With TASK, we obtain for a Ga dangling bond (backed by three N) with added H near the interface of Al2O3 on Al0.25Ga0.75N(0001) (0.8 Å into the Al0.25Ga0.75N from interface 1, the Ga face, (0001), of Al0.25Ga0.75N against Al2O3) (remark: one site in one model; a lower structure may be missing; the passivant doesn't stay bonded at the defect; the defect moves or rebonds away from this site; the same calculation in HSE06 missed its lab check) an energy of the +2/0 transition level relative to the valence-band edge of Al0.25Ga0.75N of 0.92 eV.
Calculations on a threefold-coordinated N with a dangling bond (bonded to two Si and one Al) near Si3N4/Al0.25Ga0.75N interfaces on polar Al0.25Ga0.75N faces (1.1 Å into the amorphous Si3N4 from interface 1, the metal face, (0001), of Al0.25Ga0.75N against Si3N4) with HSE06 (remark: one site in one model; the carrier is trapped on other atoms nearby; this method missed its lab check) yield an energy of the 0/-1 transition level relative to the valence-band edge of Al0.25Ga0.75N of 1.23 eV.